Within r²SCAN, a (101)-oriented surface of ZrPd6Zn [P4/mmm, no. 123] is found to have a work function of 4.56 eV. Within r²SCAN, the (111) surface of B2 ScZn [Pm-3m] is found to have a work function of 3.39 eV. A (11-23)-oriented surface of Mg2IrCu3 [R-3m, no. 166] was studied in r²SCAN, where its work function equals 4.15 eV. A (10-2)-oriented surface of Ca2PtSi [P21/m, no. 11] was studied in r²SCAN, where its work function equals 2.92 eV. The (411) surface of Zr4TaAl3 [I4/mcm] was studied in r²SCAN, where its work function equals 3.88 eV. Within r²SCAN, a (01-12)-oriented surface of K6PdGe2 [R-3m, no. 166] is found to have a work function of 1.99 eV. A (100)-oriented surface of ZrNbTe4 [C2/m, no. 12] was studied in rev-vdW-DF2, where its work function equals 4.89 eV. Within r²SCAN, the (100) surface of Lu2Ag2Sn [P4/mbm] is found to have a work function of 4.19 eV. A (001)-oriented surface of FeNiSb4 [P21/c, no. 14] was studied in r²SCAN, where its work function equals 4.74 eV. The (10-12) surface of NiAs-type TiAs [P63/mmc] was studied in PBEsol, where its work function equals 4.12 eV. A (112)-oriented surface of Fe13Ge2 [C2/m, no. 12] was studied in r²SCAN, where its work function equals 4.68 eV. A (101)-oriented surface of Pd6SnSb [P4/mmm, no. 123] was studied in r²SCAN, where its work function equals 4.64 eV.